{"compound": "Sr3Ga3Ge2NbO14", "space_group": "P321", "method": "r²SCAN", "Pugh ratio (K/G)": 2.16, "speed of longitudinal sound waves [km s⁻¹]": 5.73, "transverse sound velocity [km s⁻¹]": 3.07, "average sound velocity [km s⁻¹]": 3.42, "Debye temperature T_D [K]": 427, "amorphous limit of the lattice thermal conductivity [W m⁻¹ K⁻¹]": 1.2}
{"compound": "Li4Pt2AlGe", "space_group": "P-4m2", "method": "r²SCAN", "formation energy [eV atom⁻¹]": -0.69}